asymmetric (1 -3 10)/(1 -1 -6) interface between Os2Al3-type Ru2Al3 grains misoriented by 68° by PBEsol + Landauer transport (remark: the same calculation in r2SCAN missed its lab check on pure metals' clean boundaries; a lower structure may exist; a form of nearly equal energy has another resistance) → resistance-area product 2.72 fΩ m², average electron reflection coefficient, incident from the (1 -3 10) grain 55.3 %, average electron reflection coefficient, incident from the (1 -1 -6) grain 54.4 %, conductance per area from the Landauer formula 0.2018 ×10¹⁵ S/m²
gallium arsenide (F-43m), Ge_As at the (111) extrinsic stacking fault, q = -1 by HSE06 on r²SCAN geometries (VASP) (remark: not checked against measurements; uncertain by about 0.005 eV from the potential step across the fault) → dopant segregation energy at the site closest to the fault plane, taken from the side of the polar fault with the lower dopant energy, negative values meaning segregation is favored 0.010 eV, minimum segregation energy over sites near the planar fault, for the side of the polar fault on which the defect has the lower energy, negative if bound to the fault 0.006 eV
pseudomorphic Co/Cu(100), film thickness 1 ML by r²SCAN+rVV10 → E_vac − E_F 4.71 eV, shortest distance between the first layer and substrate Cu atoms 2.49 Å, Bader charge per atom in the first layer 0.06 e, absolute value of the Hirshfeld-projected spin moment per atom, top layer 1.92 Bohr magnetons, surface-layer d-band centre with respect to the Fermi level -1.48 eV
gas-phase reaction W(NMe2)6 + H2O → W(NMe2)5(OH) + HNMe2 by ωB97M(2)//PBE0-D3(BJ) (remark: not checked against measurements) → ΔH_298K for the reaction -12.9 kJ mol⁻¹
silicon (100) surface, 2×1 dimer reconstruction, with one hydrogen atom on each dimer atom, reaction Si-H* + MoO2Cl2 → Si-MoO2Cl* + HCl (with one of its O inserted into a bond of the surface), in-plane cell area 1.18 nm² by optB88-vdW//r²SCAN+rVV10 (remark: r2SCAN+rVV10 missed its lab check on barriers; a lower, reacted state exists; a spin crossing wasn't calculated; a structure isn't fully relaxed; other bonds change too; the saddle may be that of another motion) → activation energy E_a referenced to the adsorbed state 1.10 eV
gaseous FeBr(CO)⁻, triplet, anion of: bromo(carbonyl)iron by ωB97X-D3(BJ) → internuclear separation R(Fe–Br) 2.346 Å, internuclear separation R(Fe–C) 1.715 Å, Br–Fe–C interatomic angle 180 deg
the gas-phase dissociation BF(OH)2 → B(OH)2 + F by B2GP-PLYP-D3(BJ)//ωB97X-D3(BJ) (remark: not checked against measurements) → BDE(0 K) 7.17 eV
elementary step N2* → 2N* on Ir(211) with a F precoverage of 11.0 × 10¹⁴ atoms/cm², slab cell with a surface area of 1.09 nm² by rev-vdW-DF2 (remark: not checked against measurements; the layer rearranges into a higher form than its reference, and a lower one may exist) → reaction energy at infinite separation of the adsorbed species 1.74 eV
TiN(111)/orthorhombic Hf0.5Zr0.5O2/TiN(111) stack with 5.6 additional O atoms per nm², O atom (bonded to 1 Al at 1.94 Å, 2 Zr at 2.11 to 2.34 Å and 1 Hf at 2.16 Å; bonded to the added Al; 3.6 Å into the orthorhombic Hf0.5Zr0.5O2 from the electrode's outer plane that the polarization points towards) at Al on Hf's site (3.1 Å into the orthorhombic Hf0.5Zr0.5O2 from the electrode's outer plane that the polarization points towards) in a stack by DFT (r2SCAN) (remark: one small model of the interface; the oxide has a head-to-head domain wall) → Bader partial charge q of oxygen (ground state) -1.45 e
bare Cu(111), bis(ethylcyclopentadienyl)ruthenium adsorbed on a full inhibitor layer of benzotriazole (bound by benzotriazole → C6H4N3* + ½ H2; 4.7 per nm²), less one molecule per cell,, 1.48 nm² cell by transition-state theory on optB88-vdW//r²SCAN+rVV10 (remark: not checked against measurements; with estimated vibrations) → k_B T² d ln k_des/dT for molecular desorption at 250 °C 0.67 eV, log10 of the first-order rate constant for molecular desorption in s⁻¹ at 150 °C 10.3, log10 of the first-order rate constant for molecular desorption in s⁻¹ at 250 °C 11.8, log10 of the first-order rate constant for molecular desorption in s⁻¹ at 350 °C 12.8
CH3OH adsorbate on Ni(111) by r²SCAN+rVV10//rev-vdW-DF2 (remark: the same calculation in rev-vdW-DF2 missed its lab check on binding energies) → harmonic-oscillator adsorption free energy at 10 Pa, 200 °C 0.42 eV, harmonic-oscillator adsorption free energy at 10 Pa, 300 °C 0.65 eV, harmonic-oscillator adsorption free energy at 10 Pa, 400 °C 0.87 eV
gas-phase dissociative ionization e⁻ + GaMe2(OtBu) → GaMe2 + OtBu⁺ (rearranged) + 2 e⁻ by r²SCAN-D4//ωB97X-D3(BJ) (remark: not checked against measurements) → thermodynamic energy threshold E_thr at 0 K 9.85 eV
Ca-doped polar orthorhombic ZrO2 (Pca2₁) with Ca on 3.12% of cation sites and charge-compensating vacancies on 1.56% of O sites, one Zr31CaO63 quasi-random supercell as a single-domain (001) film, equibiaxial strain of -2%, Voigt axes set with 1 on the long axis and 3 on the polarization vector counted from the fluorite structure by r²SCAN+rVV10 (remark: not checked against measurements) → piezoelectric modulus e31 -0.51 C/m2, piezoelectric modulus e32 -2.03 C/m2, piezoelectric modulus e15 -0.01 C/m2, piezoelectric modulus e24 0.80 C/m2
N2 on Co/Si-terminated CoSi(100) with 9.4 preadsorbed SiCl per nm², slab cell with a surface area of 1.17 nm² by rev-vdW-DF2 → q_Bader(ads) -0.01 e, work function shift upon adsorption 0.00 eV, top harmonic vibrational frequency of the adsorbed species 2351 1/cm
hafnon (hafnium silicate), Bi_Hf, most stable geometry for each charge state by DD-r²SCAN (remark: the supercell may bias an open shell's anisotropy; not checked against measurements) → slope of the defect formation energy versus biaxial strain in the (001) plane (tensile positive) for charge state 0 -140 meV/%, ∂E_form/∂ε for [100] uniaxial loading with free lateral relaxation, tensile strain positive, charge 0 -66 meV/%
amorphous In-Ga-Zn-O (In:Ga:Zn = 1:3:2), Ga atom (with a share of the trapped electrons; neighbours O at 1.83, 1.86 and 1.92 Å; nearest metal Ga at 2.40 Å; 1.61 Å from the defect) at an O vacancy holding one H (charge -1; as H on metal; the missing O was bonded to 3 Ga; nearest metals Ga at 1.6 Å, Ga at 1.8 Å, Ga at 2.1 Å, Ga at 3.4 Å and Ga at 3.6 Å) by LAK on r²SCAN geometries (remark: such values missed their lab check; a learned potential made the glass; metals trap two of the electrons, and in HSE06 such forms are almost never as stable as charge +1) → nuclear quadrupole coupling constant C_Q of ⁷¹Ga -25.6 MHz, electric-field-gradient (EFG) asymmetry η 0.59
Si(CH3)2(OH) adsorbate on W(110) by rev-vdW-DF2 (remark: this method missed its lab check) → formation energy relative to CH4(g), SiH4(g), H2O(g) and H2(g) -1.99 eV
F⁺ fragment ion production via e⁻ + GeH2F → GeH2 + F⁺ + 2e⁻ in the gas phase by r²SCAN-D4//ωB97X-D3(BJ) (remark: not checked against measurements) → thermodynamic energy threshold E_thr at 0 K 21.94 eV
reaction Ru(acac)3* → Ru(CH3C(O)CHC(CH2)O)(acac)2* + H* on Ru(0001) precovered with 1.3 acac per nm², 1.59 nm² cell, acac: acetylacetonate by r²SCAN+rVV10//rev-vdW-DF2 (remark: the same calculation in rev-vdW-DF2 missed its lab check on clean surfaces' barriers) → reaction barrier measured from the adsorbed reactant 0.09 eV, change in transition-state energy from the clean surface, with both energies relative to the gas 0.85 eV
alpha-quartz silica, V_O, charge +2, atom: O with 3 Si at 1.77 to 1.81 Å, 1.8 Å from the defect by HSE06 ΔSCF on r²SCAN geometries (remark: such values missed their lab check) → ΔE_B(O 1s) relative to the perfect crystal 3.62 eV
perovskite-type SrTiO3 in which hafnium replaces 1 of the titanium atoms in 4 formula units, (001)-oriented film under -1% biaxial strain, space group P1, pseudocubic setting with a ≤ b by DFT (LDA) (remark: the same calculation in r2SCAN+rVV10 missed its lab check; functionals give different space groups; for one orientation of the dopants; the cell is polar, so this may be a frozen ferroelectric's response; r2SCAN+rVV10 missed a lab check of how strain shifts anatase's soft mode; omits the quantum motion that keeps real SrTiO3 non-polar) → a-axis soft-mode frequency 85 1/cm, polar soft-mode frequency ω_SM along b 85 1/cm, ω_soft (E ∥ c) 174 1/cm, soft-mode fraction of the ionic dielectric constant along a 0.29, ratio of the soft-mode dielectric strength to the ionic permittivity along b 0.39, relative contribution of the soft mode to the lattice dielectric constant along c 0.25
bare molybdenum(110) versus amorphous SiO2, OH coverage 4.1 nm⁻², initial uptake of trimethylindium after the inhibitor (dimethylamino)trimethylsilane (100 Pa; a full layer wherever it stays), gas-phase precursor at a pressure of 10 Pa by transition-state theory on r²SCAN+rVV10 (no better than guessing on published processes) (remark: this method missed its lab check on sticking probabilities; first steps on ideal surfaces, not a film's selectivity; one patch of a glass that a learned potential made; the slab has a lower form; this approach missed its lab check on selectivity; uptake on Mo(110) is rough; uptake on SiO2 may be too high) → lg of the substrate-to-substrate uptake rate ratio, Mo(110) divided by SiO2, T = 150 °C 7.0, lg of the substrate-to-substrate uptake rate ratio, Mo(110) divided by SiO2, T = 250 °C 6.0
fluorite ceria, P_Ce by r²SCAN with HSE06 band edges (remark: a further charge may be stable; this method missed its lab check) → stable dopant charge state q (the only one) 1 e
gas-phase dissociation GeH3(NMe2) → GeH2(NMe2) + H by ωB97M-V//ωB97X-D3(BJ) (remark: not checked against measurements) → BDE(0 K) 3.33 eV
Al(Me-amd)Cl adsorbed on Al/Co-terminated CoAl(110), Me-amd: N,N'-dimethylacetamidinate by rev-vdW-DF2 → minimum adsorbate–surface Al–Co distance 2.29 Å, nearest-neighbor distance from adsorbate Al to surface Al 3.06 Å, minimum adsorbate–surface Cl–Co distance 2.43 Å, length of the Al–N bond in the adsorbed state 1.93 Å, max. C-N bond length (adsorbate) 1.45 Å, length of the Al–C bond in the adsorbed state 2.34 Å
titanium disilicide (Fddd), freestanding NW (wire axis ∥ [001], D = 1 nm), a < b < c setting, 48 atoms per wire unit cell, composition Ti16Si32 by RPBE on rescaled r²SCAN geometries (remark: this method missed its lab check on elements' work functions; partly reconstructed from the ideal cut) → electron work function 4.04 eV
tantalum nitride (P-6m2), freestanding NW (wire axis ∥ [2-1-10], D = 0.75 nm), 12 atoms per unit cell, composition Ta6N6 by DFT (r2SCAN) (remark: magnetic here, unlike the bulk, perhaps spuriously; functionals differ widely on its moments) → highest atom-resolved magnetic moment 0.79 Bohr magnetons, minimum local magnetic moment (negative if antiparallel to the largest) -0.08 Bohr magnetons, sum of local magnetic moments per 12-atom cell 1.00 Bohr magnetons
gas-phase dissociative ionization e⁻ + n-C3F7I → CF3CFCF2I⁺ (rearranged) + F + 2 e⁻, parent molecule: heptafluoro-1-iodopropane by ωB97M-V//ωB97X-D3(BJ) → thermodynamic energy threshold E_thr at 0 K 13.24 eV
amorphous InGaZnO4 of low density (5.53 g/cm³), O atom (bonded to 3 In and 1 Ga at 1.95 to 2.19 Å), defect-free, quenched sample 3 by DFT (r2SCAN) (remark: such values missed their lab check; a learned potential made the glass) → NQCC C_Q for ¹⁷O -2.41 MHz, electric-field-gradient (EFG) asymmetry η 0.34
polar orthorhombic (Pca21) HfO2 with Si on 6.25% of the cation sites, one Hf30Si2O64 quasi-random supercell as a single-domain (111) film, equibiaxial strain of 0%, Voigt axes set with 1 on the long axis and 3 on the polarization vector counted from the fluorite structure by DFT (r2SCAN) (remark: not checked against measurements) → stiffness coefficient C11 252 GPa, stiffness coefficient C22 390 GPa, stiffness coefficient C33 374 GPa, stiffness coefficient C23 135 GPa, stiffness coefficient C13 59 GPa, stiffness coefficient C12 112 GPa
Co2Si-type dinickel germanide, r2SCAN-optimized geometry with lattice parameters b < a < c by r²SCAN+SOC → Fermi velocity averaged over the Fermi surface 4.28 ×10⁵ m/s
polar orthorhombic (Pca21) HfO2 with In on 6.25% of the cation sites and Nb on 6.25% of the cation sites, zero external stress, random alloy modelled by one Hf28In2Nb2O64 SQS by r²SCAN+rVV10 (remark: not checked against measurements) → B_H 219 GPa, arithmetic mean of the Voigt and Reuss shear moduli 116 GPa